Calculated properties

Calculations on monoclinic Ga3InPAs2Sb in Pm with DFT-HSE06 (remark: doubtful: it includes the strain energy of another functional's geometry) yield an energy of mixing from Ga4PAs2Sb and In4PAs2Sb in the Pm structure of 45.76 meV/atom.